According to optB88-vdW//rev-vdW-DF2, the reaction O2* → 2 O* on Si-terminated Mo3Si(110) precovered with 17.0 O per nm² (1.35 nm² cell) (remark: the same calculation in rev-vdW-DF2 missed its lab check on clean surfaces' barriers; the layer has a lower arrangement that the search missed; the surface itself rearranges; counts from the reactant's rearranged layer; the search may have missed a lower arrangement of the layer; may include a further rebuilding of the surface; the clean surface's value is doubtful) has a transition-state destabilisation relative to the clean surface, both energies referenced to the gas (positive = less stable) of -0.06 eV.
According to G0W0@ωB97X-D3(BJ)//ωB97X-D3(BJ), gaseous ZnMe(CH2SiMe3) (name: methyl(trimethylsilylmethyl)zinc) (remark: not checked against measurements) has an ionization energy of occupied level 2, counted from the highest, degenerate levels grouped of 10.7 eV, an ionization energy of occupied level 3, counted from the highest, degenerate levels grouped of 11.6 eV, an ionization energy of occupied level 4, counted from the highest, degenerate levels grouped of 13.2 eV, an ionization energy of occupied level 5, counted from the highest, degenerate levels grouped of 13.4 eV, an ionization energy of occupied level 6, counted from the highest, degenerate levels grouped of 13.5 eV and an ionization energy of occupied level 7, counted from the highest, degenerate levels grouped of 13.8 eV.
According to rev-vdW-DF2, the reaction H2O* → OH* + H* on Al-terminated D023-ZrAl3(110) (remark: this method missed its lab check) has a forward barrier E<sub>a</sub>,fwd, referenced to the adsorbed reactant of 0.42 eV and an E<sub>TS</sub> − E(gas-phase reactant) of -0.17 eV.
At the PBEsol level, Rh randomly substituted for Ir in Ir (iridium) (Fm-3m) (5.8 per 100 lattice sites) shows a crystallographic density D<sub>x</sub> of 22.1 g/cm3 and a volumetric strain with respect to the ideal crystal with an equal number of sites (error bar of at least 0.5 percentage points) of -0.2 %.
At the HSE06 level, an Ag substitutional on Ge in α-germanium monoselenide (Pnma) (remark: a further charge may be stable) shows a highest stable defect charge state of 0.00 e and a lowest thermodynamically stable charge state of -1 e.
According to HSE06, the complex formed by a Mg substitutional on Al and a N substitutional on O in alpha-aluminium oxide (charge +1, spin 1/2, about C1 symmetry, nucleus: O with 4 Al at 1.84 to 2.01 Å, 2.59 Å from the atom with the most spin) has a ¹⁷O A-tensor eigenvalue of smallest magnitude of -4.84 MHz, a ¹⁷O HFC principal value A<sub>ii</sub> (second largest in magnitude) of -4.91 MHz, an oxygen-17 hyperfine interaction tensor eigenvalue farthest from zero of -25.6 MHz and an A<sub>iso</sub>^core(¹⁷O) of 5.37 MHz.
At the r2SCAN level, N on O's site next to Sr on Hf's site in HfZrO4 (Pc) (polar orthorhombic phase, Hf and Zr in alternate (001) planes, charge +1, on the O site with 2 Hf at 2.04 to 2.13 Å and 1 Zr at 2.17 Å) shows a q<sub>Bader</sub>(O) for one atom 1.9 Å from the defect center of -0.91 e, a q<sub>Bader</sub>(O) for one atom 2.6 Å from the defect center of -0.96 e, a q<sub>Bader</sub>(Zr) for one atom 2.7 Å from the defect center of 2.58 e, a Bader charge on a single O atom at 2.8 Å from the defect centre, the lower of 2 distinct values there of -1.35 e, a partial charge q from Bader analysis of one O atom 2.8 Å away from the defect center, the higher in signed value of 2 types there of -1.29 e and a q<sub>Bader</sub>(O) for one atom 2.9 Å from the defect center of -1.35 e.
According to PBEsol on HSE06 geometries, the complex formed by a Cl substitutional on O and a Si substitutional on Zr in m-zirconium oxide (charge 0, spin 1/2, on the O site with 3 Zr at a mean 2.09 Å, about C1 symmetry, nucleus: Zr with 7 O at 2.05 to 2.31 Å, 3.3 Å from the atom with the most spin) (remark: hardly checked against measurements for such a metal; this charge is never the stable one; the orbital term is left out, and may be large; the isotropic part lacks core polarization) has an anisotropic component (A∥ − A<sub>iso</sub>)/2 of the ⁹¹Zr hyperfine tensor of -1.48 MHz.
According to PBE0-D3(BJ)/SMD//B3LYP-D4, the breaking of the germanium–germanium bond in GeH(OH)<sub>2</sub>-GeH<sub>3</sub> (a molecular model of germanium) by the HF<sub>2</sub>⁻ anion with the NH<sub>4</sub>⁺ cation in water (3 further explicit waters, etchant at 1 mol/L, its parts already together, associative path) (remark: this method missed its lab check; ωB97M-V's barriers for Ge and SiGe are far above those from measured etch rates) has a Gibbs free energy of activation ΔG‡ at 25 °C for the greatest climb from the reactants or any previously reached minimum of 131.5 kJ mol⁻¹ and a common logarithm of the transition-state theory (TST) rate per bond per second with 1 molar pre-associated etchant at 25 °C of -10.2.
According to transition-state theory on RPBE//r2SCAN+rVV10, the reaction Ga(CH3)3(g) + NH2* → NH(Ga(CH3)2)* + CH4(g) (exchange with a surface group; the two bonds swap partners) at a surface In atom on otherwise unpassivated InN(10-10) surface (a neighbouring N bears H, 1.61 nm² cell) (remark: not checked against measurements; a barrierless path may exist; a higher saddle may lie on the way; a lower path may exist; the surface rearranged as it relaxed) has a log10 r (r in s⁻¹ per free site), from the gas phase at 1 Torr and 400 °C of -9.4, a log10 r (r in s⁻¹ per free site), from the gas phase at 1 Torr and 550 °C of -7.6, a log10 r (r in s⁻¹ per free site), from the gas phase at 1 Torr and 700 °C of -6.3, a log10 of the surface reaction rate constant in s⁻¹, starting from the adsorbed state, at 400 °C of 1.3, a log10 of the surface reaction rate constant in s⁻¹, starting from the adsorbed state, at 550 °C of 3.6 and a log10 of the surface reaction rate constant in s⁻¹, starting from the adsorbed state, at 700 °C of 5.2.
At the HSE06 on r2SCAN+rVV10 geometries level, (Mg, Hf)-codoped wurtzite AlN (25% and 25% of cation sites, respectively) with the dopants ordered into continuous columns parallel to c (stress-free, Al24Mg12Hf12N48 cell, lowest unconstrained path found for polarization reversal in 48 formula units) (remark: not checked against measurements) shows a polarization switching barrier of 44.5 meV per formula unit.
At the HSE06-D3//r2SCAN+rVV10 level, CO adsorbed on fluorinated wurtzite ZnO(0001), with 5.6 bridging F per nm² (coverage 0.92 per nm², intact) (remark: not checked against measurements; the slab has an unscreened polarization field) shows a binding energy to the surface (negative if bound) of -0.43 eV.